First-principles data

[HSE06 hybrid DFT] rhombohedral BaSi(BO3)2 [No. 148]: optical dielectric constant = 2.91, lowest Γ-point optical vibrational wavenumber = 113 cm⁻¹, maximum zone-center phonon frequency with LO-TO splitting = 1434 cm⁻¹
[r2SCAN meta-GGA] triclinic Mg(ClO2)2 [No. 2]: optical dielectric constant = 2.93
[r2SCAN meta-GGA] trigonal AsTeI [No. 156]: optical dielectric constant = 15.50
[r2SCAN meta-GGA] rhombohedral ScAl3C2O2 [No. 166]: optical dielectric constant = 6.44, min. optical phonon freq. = 136 cm⁻¹, maximum zone-center phonon frequency with LO-TO splitting = 844 cm⁻¹, greatest of the three principal refractive indices = 2.58, largest principal value of Z*(Sc) = 4.90 e